{"compound": "free-standing (1̄11) slab of monoclinic (P21/c) Hf₀.₅Zr₀.₅O₂ with 6 cation layers", "system": "Hf–Zr alternating planes, no adsorbates, 2 Dy_Hf + 1 V_O / 44 Å², dopants in cation layer 2 counted from the surface", "method": "r2SCAN+rVV10", "remark": "this method missed its lab check; includes a move of the O vacancy to the surface", "Dy segregation energy relative to the film center, negative when favorable [eV per Dy]": -0.551}